[HSE06] W-Mo-Co-Ru compound W₂Mo₄CoRu₃ (space group Amm2): magnetic moment = 0.28 μB/atom